Computed values

1. cubic iridium (Ir) (Fm-3m, #225), Br randomly substituted for Ir, 2.9 defects per 100 lattice sites: DFT (PBEsol) typical dNN(Br–Br) 4.53 Å, typical separation of Br from its nearest Ir neighbour 2.57 Å, typical dNN(Ir–Ir) 2.68 Å